Simulation summary

non-crystalline InGaZnO4, Zn atom (with a share of the trapped electrons; neighbours O at 2.05, 2.07 and 2.09 Å; nearest metal Ga at 2.49 Å; 3.54 Å from the defect) at an O vacancy (charge 0; the missing O was bonded to 2 Ga and 1 Zn; nearest metals Ga at 2.3 Å, Zn at 2.7 Å, Ga at 3.1 Å, Ga at 3.2 Å and Zn at 3.5 Å) by HSE06 on r2SCAN geometries (remark: such values missed their lab check; a learned potential made the glass; includes a lasting rearrangement of the glass; the sign means little, as η is near 1) -> QCC C_Q for Zn-67 -22.1 MHz, asymmetry η_Q of the quadrupole coupling tensor 0.91
two-atom system of uncharged Rh and La in free space, best candidate found for the electronic ground state by scalar-relativistic r2SCAN -> highest occupied molecular orbital energy at a separation of 0.8 Å -2.94 eV, highest occupied molecular orbital energy at a separation of 0.9 Å -2.80 eV, highest occupied molecular orbital energy at a separation of 1 Å -3.30 eV, highest occupied molecular orbital energy at a separation of 1.1 Å -3.33 eV, highest occupied molecular orbital energy at a separation of 1.2 Å -3.25 eV, highest occupied molecular orbital energy at a separation of 1.3 Å -3.19 eV
the reaction CH3OH* → CH2OH* + H* on Mo(110) precovered with 1.7 PhEt per nm², 1.75 nm² cell, PhEt: ethylbenzene by harmonic transition-state theory on rev-vdW-DF2 (remark: this method missed its lab check on clean surfaces' barriers; the search may have missed a lower arrangement of the layer) -> log10 of the forward rate coefficient in s⁻¹ at 200 °C 6.9, log10 of the forward rate coefficient in s⁻¹ at 300 °C 7.8, log10 of the forward rate coefficient in s⁻¹ at 400 °C 8.4, log10 of the backward rate constant in site⁻¹ s⁻¹ at 300 °C and unit coverages 1.9
distorted cubic TaN(100) without adsorbates, surface Ta atom (bonded to 5 N, and to O of the adsorbate; 0.6 Å below the adsorbate-free surface's top heavy atom) beside intact adsorbed iPrOH, 0.65 nm⁻² coverage by r2SCAN ΔSCF on r2SCAN+rVV10 geometries (remark: its lab check passed, but had no case like this; the thin slab distorts; the surface is metastable, as it has a lower form; the slab is probably too thin, so it may be 0.4 eV off) -> tantalum 4f7/2 core-electron binding energy shift (ΔCEBE) from the same level in the substrate -0.08 eV, initial-state component of the Ta 4f7/2 binding energy shift with respect to the substrate line -0.21 eV, final-state component of the Ta 4f7/2 CLS (referenced to the substrate line) 0.13 eV
bare Rh(111), Si atom (in C6H14NSi; bonded to N, and to 3 Rh of the surface) of reacted SiH3(NiPr2) (split into C6H14NSi (on Rh) and 3 × H (on Rh)), coverage 1.01 per nm² by r2SCAN ΔSCF on r2SCAN+rVV10 geometries (remark: not checked against measurements; other products may be lower) -> Si 2p3/2 binding energy shift relative to Si bonded to 3 H and N in gas-phase SiH3(NiPr2), with the work function of the adsorbate-free surface added -1.98 eV, initial-state part of the Si 2p3/2 shift (relative to Si bonded to 3 H and N in gaseous SiH3(NiPr2), after adding the adsorbate-free surface's work function) 1.40 eV, final-state (screening) part of the Si 2p3/2 shift (relative to Si bonded to 3 H and N in gaseous SiH3(NiPr2), after adding the adsorbate-free surface's work function) -3.38 eV
unpassivated, adsorbate-free Ge(001) surface, 2×1, reaction PH3(g) → PH2* + H* (dissociative adsorption) at the two atoms of one dimer (bare Ge and bare Ge), 2.56 nm² slab cell by transition-state theory on RPBE//r2SCAN+rVV10 (remark: r2SCAN+rVV10 missed its lab check on barriers) -> log10 of the reaction rate per free site in s⁻¹ from the gas at 1 Torr and 300 °C -2.1, log10 of the reaction rate per free site in s⁻¹ from the gas at 1 Torr and 400 °C -1.5, log10 of the reaction rate per free site in s⁻¹ from the gas at 1 Torr and 500 °C -1.0, log10 k (s⁻¹) for barrier crossing from the adsorbed state, 300 °C 5.4, log10 k (s⁻¹) for barrier crossing from the adsorbed state, 400 °C 6.4, log10 k (s⁻¹) for barrier crossing from the adsorbed state, 500 °C 7.1
CH2C(C)CH* dissociation into CH2CCH* and C* on Ru(10-11) by harmonic transition-state theory on optB88-vdW//rev-vdW-DF2 (remark: the same calculation in rev-vdW-DF2 missed its lab check on barriers) -> log10 of the forward rate coefficient in s⁻¹ at 200 °C 0.9, log10 of the forward rate coefficient in s⁻¹ at 300 °C 3.1, log10 of the forward rate coefficient in s⁻¹ at 400 °C 4.6, log10 of the backward rate constant in site⁻¹ s⁻¹ at 300 °C and unit coverages -3.8
a-Al2O3 with an OH site density of 7.2 sites/nm², H2 adsorbed on a full inhibitor layer of ethanethiol (bound by EtSH + OH* → C2H5S* + H2O; 4.5 per nm²), lateral cell area: 1.11 nm² by r2SCAN+rVV10 (remark: one patch of a glass that a learned potential made; the slab has a lower form) -> interatomic distance of the closest molecule–surface hydrogen–hydrogen pair 2.49 Å, net Bader charge on the adsorbed molecule 0.00 e
CoCp(CO)2 adsorbed on Si(100)-(2×1), with one H on each dimer atom, coverage 0.85 per nm², intact by r2SCAN+rVV10 (remark: not checked against measurements) -> ΔE_ads (negative means binding) -0.43 eV
a-HfO2 with an OH site density of 6.7 sites/nm², (cyclopentadienyl)tris(dimethylamido)hafnium adsorbed on a full inhibitor layer of ethanol (bound by EtOH + OH* → C2H5O* + H2O; 5.9 per nm²), lateral cell area: 1.19 nm² by transition-state theory on optB88-vdW//r2SCAN+rVV10 (remark: not checked against measurements; one patch of a glass that a learned potential made; with estimated vibrations) -> k_B T² d ln k_des/dT for molecular desorption at 250 °C 0.95 eV, log10(k_des/s⁻¹) for molecular desorption at 150 °C 7.8, log10(k_des/s⁻¹) for molecular desorption at 250 °C 10.0, log10(k_des/s⁻¹) for molecular desorption at 350 °C 11.4
deprotonation of aqueous C10H15N2O8⁻ to give C10H14N2O8²⁻ and H⁺, ligand, in any protonation state: ethylenediaminetetraacetate by r2SCAN-D4/SMD//B3LYP-D4 with no outer waters and a literature proton hydration energy (remark: the same calculation in ωB97M-V/SMD missed its lab check; the method's mean absolute error on like measurements is 3.4 log units) -> acid dissociation exponent at 25 °C 3.9
tetragonal (P42/nmc) ZrO2 with Al on 3.12% of the cation sites, Ga on 3.12% of the cation sites and compensating vacancies on 1.56% of the O sites, stress-free, one quasi-random Zr30AlGaO63 cell by DFT-PBEsol (remark: not checked against measurements) -> average high-frequency dielectric constant ε_∞ 5.46
freestanding ZrO2 membrane with (001) faces and 6 cation layers, derived from the antipolar orthorhombic Pbca polymorph, planes indexed in a 10.1 × 5.3 × 5.1 Å lattice, strained by +3% along both in-plane axes, bare surfaces by one-shot HSE06 on r2SCAN+rVV10 orbitals and geometries (remark: not checked against measurements; the k-mesh can miss a band edge) -> EA (bulk band edge, mean of both faces) 3.53 eV
two-atom system of uncharged Zn and Hg in free space, unrestricted formalism, lowest electronic state obtained by scalar-relativistic r2SCAN -> 2M_S at R = 2.4 Å 0.00, 2M_S at R = 2.6 Å 0.00, 2M_S at R = 2.8 Å 0.00
hexagonal GaN, Ga monovacancy (V_{Ga}), global-minimum configuration found for each charge state by hybrid DFT (HSE06) (remark: the spin is unsure; not checked against measurements) -> lowest principal value of the force dipole tensor at defect charge q = 0 (positive when it dilates the crystal) 3.8 eV, middle principal value of the elastic dipole tensor P_ij at q = 0 (positive = expands the crystal) 3.8 eV, elastic dipole tensor, max. principal value (q = 0, > 0 for expansion) 3.9 eV
gaseous Te(CF3)Cl, name: chloro(trifluoromethyl)tellurium by binary-encounter-Bethe (BEB) theory on Hartree-Fock orbitals with an ωB97M-V threshold (remark: not checked against measurements) -> total EI cross section (70 eV) 11.1 Å², total EI cross section (100 eV) 11.1 Å², total EI cross section (200 eV) 9.19 Å², total EI cross section (500 eV) 5.65 Å², total EI cross section (1000 eV) 3.50 Å²
the gas-phase dissociative ionization e⁻ + Ru(CO)(N2) → Ru(CO) + N2⁺ + 2 e⁻ by PBE0-D3(BJ)//ωB97X-D3(BJ) (remark: not checked against measurements) -> 0 K thermochemical threshold energy 16.69 eV
hydroxylated (101) surface of α-cristobalite SiO2, 4.9 OH nm⁻², all single silanols, reaction O-Hf(NEtMe)3* + HCOOH → O-Hf(NEtMe)2(O2CH)* + HNEtMe (co-reactant's ligand exchange; following O-H* + Hf(NEtMe)4 → O-Hf(NEtMe)3* + HNEtMe; the grafted Hf is bonded to one O and one OH of the surface), 1.63 nm² slab cell by transition-state theory on HSE06-D3(BJ)//r2SCAN+rVV10 (remark: r2SCAN+rVV10 missed its lab check on barriers; a higher saddle may lie on the way; a lower path may exist; the saddle may be that of another motion) -> log10 k (s⁻¹) for barrier crossing from the adsorbed state, 300 °C 7.8, log10 k (s⁻¹) for barrier crossing from the adsorbed state, 400 °C 8.5
amorphous Si3N4 with F and NH surface densities of 4.3 and 4.3 nm⁻², respectively, reaction N-H* + Hf(NMe2)4 → N-Hf(NMe2)3* + HNMe2 (Hf(NMe2)4 = tetrakis(dimethylamido)hafnium), lateral cell area: 1.16 nm² by ωB97M-V//r2SCAN+rVV10 (remark: r2SCAN+rVV10 missed its lab check on barriers; crowded by its periodic images; its edge-sharing tetrahedra may be unusually reactive; one patch of a glass that a learned potential made; the slab has a lower form) -> activation barrier from the adsorbed state 0.68 eV, E_TS − E(separated reactants) -0.86 eV
heavily tellurium-doped 3C-SiC (F-43m) with 1.56% carbon-site substitution (7.6×10²⁰ cm⁻³), periodically doped with neutral impurities, r2SCAN cell parameters from before doping by DFT (r2SCAN) (remark: not checked against measurements) -> spin-orbit correction to the Fermi energy measured from the conduction band minimum of the undoped host with rigid bands at the same electron density 0.000 eV
wurtzite AlN, interstitial O (O_{i}), q = +1, 1 unpaired spin by DFT-PBEsol -> d_NN(O–N) 1.38 Å, O–N stretching force constant for the nearest N atom 29.0 eV/Å², d_NN(O–Al) 1.83 Å, O–Al stretching force constant for the nearest Al atom 8.5 eV/Å², d(O–Al) for the 2nd closest Al atom 1.83 Å, k_stretch(O–Al) for the 2nd closest Al atom to O 9.2 eV/Å²
single Sb atom on free-standing monolayer 1H-MoS2 with a single Mo vacancy by r2SCAN+rVV10 (remark: not checked against measurements; assumes that the spin changes freely; leaving the opening costs more) -> penetration barrier through the sheet from the most stable site 2.56 eV
trivalent Si center back-bonded to two Si atoms and one O atom near the interface of Si(001)/SiO2/ZrO2, depth 0.6 Å in the Si, upper (001) face against SiO2, interface 1 by HISS (remark: one site in one model; the same calculation in HSE06 failed its lab check) -> (+1/0) charge transition level above the Si VBM 0.51 eV
gas-phase dissociative electron attachment e⁻ + GeMeCl2 → GeMeCl + Cl⁻ by B2GP-PLYP-D3(BJ)//ωB97X-D3(BJ) (remark: not checked against measurements) -> 0 K thermochemical threshold energy -0.90 eV
two-atom system of uncharged Ni and Kr in free space, unrestricted formalism, lowest electronic state obtained by scalar-relativistic CCSD(T) (remark: unlike r2SCAN's) -> 2M_S at R = 0.5 Å 0.00
aqueous cleavage of the Si-C bond of Si(OH)3-CH2Cl (a cluster model of a low-k film, as made or after a plasma) by OH⁻, explicit solvation by 3 further H2O, 1 mol dm⁻³ etchant, by an associative mechanism by LC-ωPBE-D3(BJ)/SMD//B3LYP-D4 (remark: this method missed its lab check) -> activation free energy at 25 °C (largest rise from the reactants or any earlier minimum) 107.9 kJ/mol, common logarithm of the transition-state theory (TST) rate per bond per second in 1 molar etchant at 25 °C -6.1
NH3 adsorbed on the (10-12) facet of TaSi2 with Si as the terminating layer by detailed balance with unit sticking on rev-vdW-DF2 (remark: this method missed its lab check on binding energies) -> base-10 logarithm of the desorption rate constant in s⁻¹ at 200 °C 7.6, base-10 logarithm of the desorption rate constant in s⁻¹ at 300 °C 9.0, base-10 logarithm of the desorption rate constant in s⁻¹ at 400 °C 10.0
Al(acac)I2 adsorbed on Al/Ni-terminated NiAl(110), acac: acetylacetonate by optB88-vdW//rev-vdW-DF2 (remark: the same calculation in rev-vdW-DF2 missed its lab check on binding energies) -> Gibbs adsorption energy within the harmonic approximation at 200 °C and 10 Pa 0.53 eV, Gibbs adsorption energy within the harmonic approximation at 300 °C and 10 Pa 0.87 eV, Gibbs adsorption energy within the harmonic approximation at 400 °C and 10 Pa 1.21 eV
bixbyite In2O3 (Ia-3), Be on In's site, on the 24d site with 6 O neighbours at a mean 2.19 Å, with the pure elements as reservoirs by r2SCAN with HSE06 band edges (remark: not checked against measurements) -> E_form (E_F at midgap) 1.56 eV, defect charge state q (E_F at midgap) 1 e
the reaction Cu(Me-amd)* + O* → Cu* + CH3NC(CH3)(O)NCH3* on Cu(111), Me-amd: N,N'-dimethylacetamidinate by harmonic transition-state theory on optB88-vdW//rev-vdW-DF2 (remark: the same calculation in rev-vdW-DF2 missed its lab check on barriers; no saddle was found on the path) -> common logarithm of the rate constant of the forward reaction in s⁻¹ per site, at 200 °C and unit coverages -3.1, common logarithm of the rate constant of the forward reaction in s⁻¹ per site, at 300 °C and unit coverages -0.4, common logarithm of the rate constant of the forward reaction in s⁻¹ per site, at 400 °C and unit coverages 1.6, log10 of the backward rate constant in site⁻¹ s⁻¹ at 300 °C and unit coverages 11.6
two-atom system of uncharged Sc and Cs in free space, unrestricted formalism, lowest electronic state obtained by scalar-relativistic MP2 (remark: unlike r2SCAN's) -> 2M_S at R = 1 Å 2, 2M_S at R = 1.4 Å 2
gas-phase reaction TeHF → Te + HF by PBE0-D3(BJ) -> imaginary frequency of the transition state (absolute value) 1419 cm⁻¹, TS Te-H bond distance (cleaving bond) 1.768 Å, TS Te-F bond distance (cleaving bond) 2.196 Å, forming F-H bond length in the transition state 1.303 Å